Relaxed structures from a DFT study of the reaction SiH3N(CH3)2* → SiH2N(CH3)2* + H* on Co/Si-terminated CoSi(100) precovered with 3.4 CH2CHCH2 per nm²

They can include metastable forms and reference structures, such as a clean host or a free molecule. Learned potentials proposed many of the starting structures, and made any amorphous part.

A slab (C12Co48H20Si48), relaxed in rev-vdW-DF2 with the first 48 atoms held:
128
Lattice="12.4992 0 0 -3.1248 9.3744 0 0 0 25" pbc="T T F"
Co 0 2.219 6
Co 6.25 2.219 6
Co 3.125 5.344 6
Co 9.374 5.344 6
Co 0 8.469 6
Co 6.25 8.469 6
Si 0.983 0 6.055
Si 7.232 0 6.055
Si 4.107 3.125 6.055
Si 10.357 3.125 6.055
Si 0.983 6.25 6.055
Si 7.232 6.25 6.055
Si 4.687 0.58 6.874
Si 10.937 0.58 6.874
Co 2.468 1.562 6.929
Co 8.718 1.562 6.929
Si 1.562 3.704 6.874
Si 7.812 3.704 6.874
Co -0.657 4.687 6.929
Co 5.593 4.687 6.929
Si -1.562 6.829 6.874
Si 4.687 6.829 6.874
Co 2.468 7.812 6.929
Co 8.718 7.812 6.929
Co 4.687 2.468 8.21
Co 10.937 2.468 8.21
Co 1.562 5.593 8.21
Co 7.812 5.593 8.21
Co -1.562 8.718 8.21
Co 4.687 8.718 8.21
Si 0.58 1.562 8.264
Si 6.829 1.562 8.264
Si 3.704 4.687 8.264
Si 9.954 4.687 8.264
Si 0.58 7.812 8.264
Si 6.829 7.812 8.264
Co 5.344 0 9.139
Co 11.594 0 9.139
Si 3.125 0.983 9.084
Si 9.374 0.983 9.084
Co 2.219 3.125 9.139
Co 8.469 3.125 9.139
Si 0 4.107 9.084
Si 6.25 4.107 9.084
Co -0.906 6.25 9.139
Co 5.344 6.25 9.139
Si 3.125 7.232 9.084
Si 9.374 7.232 9.084
Co 0.007 2.224 10.417
Co 6.27 2.224 10.422
Co 3.138 5.347 10.407
Co 9.408 5.37 10.417
Co 0.008 8.457 10.42
Co 6.269 8.495 10.42
Si 7.237 -0.001 10.501
Si 4.11 3.121 10.481
Si 10.356 3.126 10.502
Si 0.98 6.241 10.491
Si 7.242 6.275 10.47
Si -2.151 9.351 10.498
Si 4.697 0.566 11.284
Si 10.949 0.565 11.328
Co 2.486 1.508 11.293
Si 1.571 3.671 11.287
Si 7.842 3.706 11.288
Co 5.584 4.693 11.296
Si -1.528 6.788 11.345
Si 4.691 6.804 11.324
Co 2.476 7.767 11.321
Co 8.714 1.554 11.41
Co -0.646 4.655 11.371
Co 8.726 7.788 11.398
Co 7.871 5.611 12.53
Co 4.743 2.5 12.593
Co 10.937 2.458 12.592
Co 1.603 5.559 12.566
Co -1.542 8.681 12.601
Co 4.707 8.665 12.576
Si 0.589 1.529 12.816
Si 6.86 1.524 12.84
Si 3.713 4.706 12.821
Si 0.597 7.769 12.813
Si 6.83 7.798 12.827
Si 9.985 4.671 12.872
Co 2.283 3.014 13.336
Si 3.222 0.899 13.433
Si 6.333 4.074 13.366
Co 2.196 9.332 13.353
Co 8.409 3.135 13.507
Co -0.805 6.118 13.549
Co 8.5 9.312 13.481
Si 9.468 0.889 13.634
Si 0.14 3.914 13.569
Co 5.395 6.125 13.551
Si 3.184 7.197 13.617
Si 9.527 7.092 13.661
C 12.157 0.345 15.449
C 8.074 2.346 15.417
C 0.199 5.553 15.417
H 1.152 6.069 15.39
H 7.882 6.477 15.444
C 8.709 7.198 15.417
C 8.19 8.597 15.418
C 8.802 1.038 15.46
C 8.788 3.554 15.489
C 0.231 4.061 15.493
C 5.374 5.319 15.493
C 4.91 6.657 15.473
C 3.442 6.993 15.534
H 0.736 0.22 15.578
C -0.963 6.291 15.616
H 8.136 0.198 15.701
H 7.006 2.343 15.658
H 9.862 3.513 15.684
H 4.649 4.514 15.651
H 7.157 8.722 15.737
H 11.762 1.307 15.782
H 8.301 4.471 15.819
H 5.607 7.441 15.779
H 1.159 3.654 15.922
H 6.359 5.122 15.925
H -0.901 7.35 15.88
H -0.637 3.638 16.019
H -1.828 5.752 16
H 2.872 6.164 15.976
H 3.23 7.913 16.1
H 9.616 1.077 16.202
H 9.364 7.012 16.277
